Calculated properties

[transition-state theory on rev-vdW-DF2//r²SCAN+rVV10] amorphous SiO2 with 4.1 OH per nm², reaction O-H* + AlMe3 → O-AlMe2* + CH4 (AlMe3 = trimethylaluminium), 1.45 nm² cell, gas at 10 Pa (remark: this method missed its lab check on sticking probabilities; one patch of a glass that a learned potential made; the slab has a lower form): lg(r_net / s⁻¹) per site, competing pathways excluded, T = 150 °C = 4.5, lg(r_net / s⁻¹) per site, competing pathways excluded, T = 250 °C = 4.4, lg(r_net / s⁻¹) per site, competing pathways excluded, T = 350 °C = 4.4, lg(r_net / s⁻¹) per site, competing pathways excluded, T = 450 °C = 4.2
[transition-state theory on rev-vdW-DF2//r²SCAN+rVV10] (0001) surface of β-Si3N4 with 6.0 OH and 6.0 NH groups per square nanometre, reaction Ru(tmm)(CO)3 → Ru(tmm)(CO)2* + CO (Ru(tmm)(CO)3 = tricarbonyl(trimethylenemethane)ruthenium) at a full inhibitor layer of bis(dimethylamino)dimethylsilane (bound by SiMe2(NMe2)2 + H* → SiC4H12N* + C2H7N; 2.0 per nm²), less one molecule per cell,, A = 1.50 nm², P = 10 Pa (remark: not checked against measurements; the reference layer relaxed to a lower form; the slab has a lower form; with estimated vibrations): lg(r_net / s⁻¹) per site, competing pathways excluded, T = 150 °C = -13.6, lg(r_net / s⁻¹) per site, competing pathways excluded, T = 250 °C = -11.0, lg(r_net / s⁻¹) per site, competing pathways excluded, T = 350 °C = -9.2
[transition-state theory on r²SCAN+rVV10] a-HfO2 with a surface OH coverage of 6.7 per nm², reaction O-H* + MoO2Cl2 → O-MoOCl2(OH)*, A = 1.19 nm², P = 10 Pa (remark: this method missed its lab check on sticking probabilities; a higher saddle may lie on the way; one patch of a glass that a learned potential made; the product can fall back, so it assumes a further step that takes 1 s; with estimated vibrations): lg(r_net / s⁻¹) per site, competing pathways excluded, T = 150 °C = -2.9, lg(r_net / s⁻¹) per site, competing pathways excluded, T = 250 °C = -2.2, lg(r_net / s⁻¹) per site, competing pathways excluded, T = 350 °C = -1.9, lg(r_net / s⁻¹) per site, competing pathways excluded, T = 450 °C = -3.0
[transition-state theory on optB88-vdW//r²SCAN+rVV10] bare Ru(0001) surface, reaction [C4H9S]* + Ta(NMe2)5 → NMe2* + [C4H9S]Ta(NMe2)4 (Ta(NMe2)5 = pentakis(dimethylamido)tantalum) at a full inhibitor layer of butanethiol (bound by BuSH → C4H9S* + ½ H2; 5.7 per nm²), less one molecule per cell,, A = 1.57 nm², P = 10 Pa (remark: not checked against measurements; a structure isn't fully relaxed; an inhibitor lifts off the surface, over an unknown barrier; from a constrained structure, not a true saddle; the final products' energy is unknown; with estimated vibrations): lg(r_net / s⁻¹) per site, competing pathways excluded, T = 150 °C = -67.0, lg(r_net / s⁻¹) per site, competing pathways excluded, T = 250 °C = -55.5, lg(r_net / s⁻¹) per site, competing pathways excluded, T = 350 °C = -47.7
[transition-state theory on r²SCAN+rVV10] bare Cu(111) surface, reaction tBuCOOH → C5H9O2* + H* (by C-H scission; tBuCOOH = pivalic acid), A = 0.88 nm², P = 10 Pa (remark: this method missed its lab check on sticking probabilities; assumes that the H is carried off; with estimated vibrations): lg(r_net / s⁻¹) per site, competing pathways excluded, T = 150 °C = -7.4, lg(r_net / s⁻¹) per site, competing pathways excluded, T = 250 °C = -6.0, lg(r_net / s⁻¹) per site, competing pathways excluded, T = 350 °C = -5.0, lg(r_net / s⁻¹) per site, competing pathways excluded, T = 450 °C = -4.2
[transition-state theory on rev-vdW-DF2//r²SCAN+rVV10] bare W(110) surface, reaction HfCl4 → HfCl3* + Cl* at a full inhibitor layer of 1,3-diisopropylimidazol-2-ylidene (bound by IiPr → C9H15N2* + ½ H2; 1.3 per nm²), A = 1.48 nm², P = 10 Pa (remark: not checked against measurements; the product can fall back, so it assumes a further step that takes 1 s; with estimated vibrations): lg(r_net / s⁻¹) per site, competing pathways excluded, T = 150 °C = 2.3, lg(r_net / s⁻¹) per site, competing pathways excluded, T = 250 °C = 1.9, lg(r_net / s⁻¹) per site, competing pathways excluded, T = 350 °C = 1.7
[transition-state theory on HSE06-D3(BJ)//r²SCAN+rVV10] a-Ta2O5 with a surface OH coverage of 4.7 per nm², reaction C5H13O3Si* + H2 → C5H14O3Si + H* at a full inhibitor layer of trimethoxy(propyl)silane (bound by Si(nPr)(OMe)3 + H* → SiC5H13O2* + CH4O; 1.6 per nm²), A = 1.27 nm², P = 10 Pa (remark: r2SCAN+rVV10 missed its lab check on layers' densities and losses; one patch of a glass that a learned potential made; the loss may only thin the layer; the slab has a lower form; with estimated vibrations): lg(r_net / s⁻¹) per site, competing pathways excluded, T = 150 °C = -26.5, lg(r_net / s⁻¹) per site, competing pathways excluded, T = 250 °C = -19.6, lg(r_net / s⁻¹) per site, competing pathways excluded, T = 350 °C = -14.9, lg(r_net / s⁻¹) per site, competing pathways excluded, T = 450 °C = -11.5
[transition-state theory on rev-vdW-DF2//r²SCAN+rVV10] a-Al2O3 with a surface OH coverage of 7.2 per nm², reaction Hf(MeCp)2Me2 → Hf(MeCp)2Me* + Me* (Hf(MeCp)2Me2 = dimethylbis(methylcyclopentadienyl)hafnium), A = 2.22 nm², P = 10 Pa (remark: this method missed its lab check on sticking probabilities; a lower path may exist; includes a surface proton's move; one patch of a glass that a learned potential made; the product can fall back, so it assumes a further step that takes 1 s; the slab has a lower form; with estimated vibrations): lg(r_net / s⁻¹) per site, competing pathways excluded, T = 150 °C = -13.7, lg(r_net / s⁻¹) per site, competing pathways excluded, T = 250 °C = -14.2, lg(r_net / s⁻¹) per site, competing pathways excluded, T = 350 °C = -14.5, lg(r_net / s⁻¹) per site, competing pathways excluded, T = 450 °C = -14.7
[transition-state theory on rev-vdW-DF2//r²SCAN+rVV10] clean TiN (100) facet, reaction [C2F3O2]* + MoCl5 → Cl* + [C2F3O2]MoCl4* at a full inhibitor layer of CF3COOH (bound by CF3COOH → C2O2F3* + ½ H2; 5.6 per nm²), A = 1.78 nm², P = 10 Pa (remark: not checked against measurements; from a constrained structure, not a true saddle; the final products' energy is unknown; with estimated vibrations): lg(r_net / s⁻¹) per site, competing pathways excluded, T = 250 °C = -42.2, lg(r_net / s⁻¹) per site, competing pathways excluded, T = 400 °C = -33.3, lg(r_net / s⁻¹) per site, competing pathways excluded, T = 550 °C = -27.6